Na4IrGe [P4/nmm] by DFT (r2SCAN) -> phonon-limited resistivity at 300 K along the best direction 10.32 μΩ cm, ratio of the highest to the lowest resistivity by direction 3.92, phonon-limited resistivity at 77 K by Ziman's formula in r2SCAN 2.64 μΩ cm, rise of the phonon-limited resistivity with temperature at 300 K in r2SCAN 0.35 % per K, Drude lifetime of the electrons at 300 K in r2SCAN 27.8 fs, plasma energy in r2SCAN 3.58 eV
ordered Mg0.4Zn0.6Pt [Pmmm, #47] by DFT (r2SCAN) -> phonon-limited resistivity at 300 K along the best direction 2.80 μΩ cm, ratio of the highest to the lowest resistivity by direction 1.88, phonon-limited resistivity at 77 K by Ziman's formula in r2SCAN 0.70 μΩ cm, rise of the phonon-limited resistivity with temperature at 300 K in r2SCAN 0.352 % per K, Drude lifetime of the electrons at 300 K in r2SCAN 28.1 fs, plasma energy in r2SCAN 6.90 eV
BaCu2 [P6/mmm, #191] by DFT (r2SCAN) -> phonon-limited resistivity at 300 K along the best direction 15.41 μΩ cm, ratio of the highest to the lowest resistivity by direction 1.38, phonon-limited resistivity at 77 K by Ziman's formula in r2SCAN 3.47 μΩ cm, rise of the phonon-limited resistivity with temperature at 300 K in r2SCAN 0.345 % per K, Drude lifetime of the electrons at 300 K in r2SCAN 16.9 fs, plasma energy in r2SCAN 4.13 eV
Cs2PtHgCd [Immm, #71] by DFT (r2SCAN) -> phonon-limited resistivity at 300 K along the best direction 17.24 μΩ cm, ratio of the highest to the lowest resistivity by direction 3.98, phonon-limited resistivity at 77 K by Ziman's formula in r2SCAN 5.48 μΩ cm, rise of the phonon-limited resistivity with temperature at 300 K in r2SCAN 0.34 % per K, Drude lifetime of the electrons at 300 K in r2SCAN 12.2 fs, plasma energy in r2SCAN 4.17 eV
LiPt2Be [P4/mmm, #123] by DFT (r2SCAN) -> phonon-limited resistivity at 300 K along the best direction 3.03 μΩ cm, ratio of the highest to the lowest resistivity by direction 1.06, phonon-limited resistivity at 77 K by Ziman's formula in r2SCAN 0.47 μΩ cm, rise of the phonon-limited resistivity with temperature at 300 K in r2SCAN 0.393 % per K, Drude lifetime of the electrons at 300 K in r2SCAN 27.2 fs, plasma energy in r2SCAN 7.63 eV
Na2MgIn4 [I4/mmm, #139] by DFT-PBEsol -> phonon-limited resistivity at 300 K along the best direction 8.79 μΩ cm, ratio of the highest to the lowest resistivity by direction 4.49, phonon-limited resistivity at 77 K by Ziman's formula 2.56 μΩ cm, rise of the phonon-limited resistivity with temperature at 300 K 0.34 % per K, Drude lifetime of the electrons at 300 K 10.2 fs, plasma energy in PBEsol 6.36 eV
BaCd2GeSi [I4mm, #107] by DFT-PBEsol -> phonon-limited resistivity at 300 K along the best direction 33.55 μΩ cm, ratio of the highest to the lowest resistivity by direction 1.10, phonon-limited resistivity at 77 K by Ziman's formula 6.82 μΩ cm, rise of the phonon-limited resistivity with temperature at 300 K 0.35 % per K, Drude lifetime of the electrons at 300 K 11.7 fs, plasma energy in PBEsol 3.47 eV
Pt2SnSb [P-6m2, #187] by DFT (r2SCAN) -> phonon-limited resistivity at 300 K along the best direction 12.34 μΩ cm
Nb2MoOs [Fm-3m, #225] by DFT-PBEsol -> phonon-limited resistivity at 300 K along the best direction 10.14 μΩ cm, ratio of the highest to the lowest resistivity by direction 1.00, phonon-limited resistivity at 77 K by Ziman's formula 1.13 μΩ cm, rise of the phonon-limited resistivity with temperature at 300 K 0.38 % per K, Drude lifetime of the electrons at 300 K 20.3 fs, plasma energy in PBEsol 4.88 eV
Pd3Be [P4/mmm] by DFT-PBEsol -> phonon-limited resistivity at 300 K along the best direction 3.61 μΩ cm, ratio of the highest to the lowest resistivity by direction 2.88, phonon-limited resistivity at 77 K by Ziman's formula 0.70 μΩ cm, rise of the phonon-limited resistivity with temperature at 300 K 0.37 % per K, Drude lifetime of the electrons at 300 K 28.2 fs, plasma energy in PBEsol 6.13 eV
MgHfCdB3 [P-3m1, #164] by DFT (r2SCAN) -> phonon-limited resistivity at 300 K along the best direction 8.56 μΩ cm, ratio of the highest to the lowest resistivity by direction 12.68, phonon-limited resistivity at 77 K by Ziman's formula in r2SCAN 2.20 μΩ cm, rise of the phonon-limited resistivity with temperature at 300 K in r2SCAN 0.389 % per K, Drude lifetime of the electrons at 300 K in r2SCAN 16.8 fs, plasma energy in r2SCAN 4.85 eV
Sc2H2S [P63/mmc, #194] by DFT (r2SCAN) -> phonon-limited resistivity at 300 K along the best direction 25.64 μΩ cm, ratio of the highest to the lowest resistivity by direction 1.26, phonon-limited resistivity at 77 K by Ziman's formula in r2SCAN 2.35 μΩ cm, rise of the phonon-limited resistivity with temperature at 300 K in r2SCAN 0.415 % per K, Drude lifetime of the electrons at 300 K in r2SCAN 24.7 fs, plasma energy in r2SCAN 2.68 eV
TiWB2 [Amm2, #38] by DFT-PBEsol -> phonon-limited resistivity at 300 K along the best direction 9.94 μΩ cm, ratio of the highest to the lowest resistivity by direction 1.55, phonon-limited resistivity at 77 K by Ziman's formula 0.89 μΩ cm, rise of the phonon-limited resistivity with temperature at 300 K 0.46 % per K, Drude lifetime of the electrons at 300 K 29.5 fs, plasma energy in PBEsol 3.81 eV
Pt2Zn [I4/mmm] by DFT-PBEsol -> phonon-limited resistivity at 300 K along the best direction 3.48 μΩ cm, ratio of the highest to the lowest resistivity by direction 1.90, phonon-limited resistivity at 77 K by Ziman's formula 0.79 μΩ cm, rise of the phonon-limited resistivity with temperature at 300 K 0.349 % per K, Drude lifetime of the electrons at 300 K 21.6 fs, plasma energy in PBEsol 7.40 eV
KCu2Si [R-3m, #166] by DFT (r2SCAN) -> phonon-limited resistivity at 300 K along the best direction 11.86 μΩ cm, ratio of the highest to the lowest resistivity by direction 42.06, phonon-limited resistivity at 77 K by Ziman's formula in r2SCAN 3.35 μΩ cm, rise of the phonon-limited resistivity with temperature at 300 K in r2SCAN 0.36 % per K, Drude lifetime of the electrons at 300 K in r2SCAN 9.8 fs, plasma energy in r2SCAN 5.34 eV
CaNiCuSi2 [I-4m2] by DFT-PBEsol -> phonon-limited resistivity at 300 K along the best direction 10.61 μΩ cm, ratio of the highest to the lowest resistivity by direction 1.35, resistivity at 300 K of a square wire 8 nm wide 20.3 μΩ cm